Relaxed structures from a DFT study of a free-standing 0.79 nm thick (0001) film of Co (P63/mmc); 4 atomic layers, with 9.6 Cl atoms/nm² adsorbed in an ordered layer on the top face

They can include metastable forms, forms that only their symmetry keeps from distorting, and reference structures, such as a clean host or a free molecule. Many lattices were held, and may come from another functional.

A film (1 Cl and 8 Co atoms, net moment 13.1 μB), relaxed in PBEsol:
9
Lattice="3.681 2.1252 0 -1.227 2.1252 0 0 0 20.9" pbc="T T F"
Co -0.029 1.371 7.504
Co 1.198 3.496 7.501
Co -0.029 2.788 9.427
Co 2.424 2.788 9.422
Co -0.02 1.378 11.442
Co 1.202 3.5 11.447
Co -0.029 2.789 13.393
Co 2.436 2.796 13.35
Cl 1.368 2.178 15.256

A film (1 Cl and 8 Co atoms, net moment 13.1 μB), relaxed in PBEsol:
9
Lattice="3.681 2.1252 0 -1.227 2.1252 0 0 0 20.9" pbc="T T F"
Co 0.021 1.427 7.48
Co 1.247 3.552 7.478
Co 0.029 2.849 9.405
Co 2.479 2.846 9.396
Co 0.021 1.427 11.419
Co 1.251 3.555 11.427
Co 0.025 2.847 13.32
Co 2.5 2.859 13.386
Cl 1.15 3.496 15.212

A film (1 Cl and 8 Co atoms, net moment 13.2 μB), relaxed in PBEsol:
9
Lattice="3.681 2.1252 0 -1.227 2.1252 0 0 0 20.9" pbc="T T F"
Co 0.015 1.427 7.49
Co 2.469 1.427 7.492
Co 1.242 0.718 9.412
Co 2.472 2.845 9.414
Co 0.022 1.431 11.447
Co 2.462 1.423 11.435
Co 2.466 2.842 13.325
Co 1.239 0.716 13.393
Cl 1.232 0.713 15.607
